Calculated properties

With r2SCAN, we obtain for the (110) surface of Pt4RhTa5 [P4/mmm, no. 123] (7.9 Å thick layer) a density of states within about 0.2 eV of the Fermi level of 1.075 states/eV per atom.
With r2SCAN, we obtain for a (100) film of CaMgGa2Al (about 11 Å thick) a density of states within about 0.2 eV of the Fermi level of 0.356 states/eV per atom.
With PBEsol+D3(BJ), we obtain for a (010)-oriented film of silver(II,III) oxide (thickness ≈ 9 Å, S substituted for the outermost O) a density of states within about 0.2 eV of the Fermi level of 0.414 states/eV per atom.
With r2SCAN, we obtain for the (10-11) surface of In4Sr2Ba3 [P-3m1, no. 164] (4.6 Å thick layer) (remark: doubtful: the average over energy may be far from the value at the Fermi level itself, and can even change the other way) a density of states within about 0.2 eV of the Fermi level of 0.757 states/eV per atom.
With TASK, we obtain for the (100) surface of Ru2SrGe2 [I4/mmm, no. 139] (4.3 Å thick layer) a density of states within about 0.2 eV of the Fermi level of 0.793 states/eV per atom.
With HSEsol, we obtain for the (110) surface of Al2MnCr [P4mm, no. 99] (8.2 Å thick layer) a density of states within about 0.2 eV of the Fermi level of 0.203 states/eV per atom.
With PBEsol, we obtain for the (101) surface of Zn5NbHf4 [P4/mmm, no. 123] (6.5 Å thick layer) a density of states within about 0.2 eV of the Fermi level of 1.044 states/eV per atom.
Calculations on the (100) surface of CoZrHfSi2 [I-4m2, no. 119] (7.6 Å thick layer) with HSE06 yield a density of states within about 0.2 eV of the Fermi level of 0.393 states/eV per atom, a spin polarisation near the Fermi level of 32.22 % and a largest spin moment on one atom of 1.796 μB.
Calculations on the (110) surface of TiAgZnIn [P4mm] (4.2 Å film) with r2SCAN+SOC yield a density of states within about 0.2 eV of the Fermi level of 0.939 states/eV per atom.
Calculations on the (11-20) surface of Zn2Ag2SrBa [P-3m1, no. 164] (9.2 Å thick layer) with r2SCAN+SOC (remark: doubtful) yield a density of states within about 0.2 eV of the Fermi level of 0.501 states/eV per atom.
Calculations on the (100) surface of WAg [Cmme] (6.3 Å film) with PBEsol yield a density of states within about 0.2 eV of the Fermi level of 0.578 states/eV per atom.
With r2SCAN, we obtain for the (100) surface of NiPtCoFe [I-4m2, no. 119] (3.7 Å thick layer) a density of states within about 0.2 eV of the Fermi level of 0.942 states/eV per atom and a largest spin moment on one atom of 3.326 μB.
Calculations on the (100) surface of SrMgGaGe2 [I-4m2] (6.5 Å film) with r2SCAN yield a density of states within about 0.2 eV of the Fermi level of 0.375 states/eV per atom.
With r2SCAN+D3(BJ)-ATM, we obtain for the (100) surface of RhMoZr6 [I4/mmm, no. 139] (7.0 Å thick layer) a density of states within about 0.2 eV of the Fermi level of 0.842 states/eV per atom.
Calculations on Sn5AuSb4 [I4/mmm, no. 139] with r2SCAN yield a density of states within about 0.2 eV of the Fermi level of 0.501 states/eV per atom.
With r2SCAN, we obtain for the (101) surface of In3La5 [I4/mcm, no. 140] (5.5 Å thick layer) a density of states within about 0.2 eV of the Fermi level of 1.059 states/eV per atom.